Calculated properties

compound	space group	case	method	remark	quadrupole interaction constant eQV_zz/h for zirconium-91 [MHz]	site spin magnetisation (Voronoi-cell integration) [electrons]
monoclinic zirconium oxide	P21/c	Si_{Zr}-C_{O}, charge +1, spin 1/2, on the O site with 4 Zr at a mean 2.21 Å, about C1 symmetry, nucleus: Zr with 7 O at 2.02 to 2.31 Å, 3.21 Å from the atom with the most spin	r2SCAN on HSE06 geometries	this charge is never the stable one	-37.2	0.010